Crystal, System, Functional, Calculated largest energy gap near the Fermi level [eV], Calculated HOMO-LUMO energy gap ΔE_HL [eV]
Pt2SSe3, "neutral missing Se atom (site 6 of 6) in a sheet, simulation box of 36 atoms", DFT (LDA), 0.671, 0.671